Computed values

3C-SiC in F-43m, #216, pair made of boron on the carbon site and a hydrogen interstitial defect (B_{C}–H_{i}), 3C polytype, charge 0, C2v symmetry, local vibrational mode: the highest of 3, mainly a stretch of B-H by DFT (r2SCAN) → H→D isotope shift of the defect's harmonic vibrational frequency -680.6 cm-1, ratio of harmonic wavenumbers before and after replacing the H atom in the defect with deuterium 1.358, ¹¹B→¹⁰B isotope shift of the harmonic frequency for the defect's B atom 10.1 cm-1
cubic GaAs, pair made of oxygen on the arsenic site and silicon on the gallium site (OAs–SiGa), charge 0, Cs symmetry, local vibrational mode: the 3rd highest of 4 by DFT (r2SCAN) → harmonic vibrational frequency shift on substituting ³⁰Si for the defect's ²⁸Si -6.8 cm-1, change in harmonic vibrational frequency upon ¹⁸O labeling of the ¹⁶O atom of the defect -5.6 cm-1
wurtzite GaN in P63mc, Si on Ga's site next to a vacancy of Ga, charge -2, C1 symmetry, local vibrational mode: the 4th highest of 6 found about its light atoms, in a phonon gap by DFT (r2SCAN) (remark: its lab check passed, but had no case like this; the defect has a further local mode, which wasn't calculated) → harmonic vibrational frequency shift on substituting ³⁰Si for the defect's ²⁸Si -3.4 cm-1, change in harmonic vibrational frequency upon ¹⁵N labeling of one ¹⁴N located 1.69 Å from the Si of the defect -5.0 cm-1